amorphous SiO2 with 4.1 Si-CH3 per nm², C atom (in a molecule with no bond to the surface; bonded to 3 H and O; one of 3 alike) of intact adsorbed Si(nPr)(OMe)3, coverage 0.69 per nm² by r2SCAN+rVV10 (remark: one small patch, and a learned potential made the glass) => bond length C-H 1.09 Å, bond length C-O 1.42 Å, height above the adsorbate-free surface's top heavy atom 1.8 Å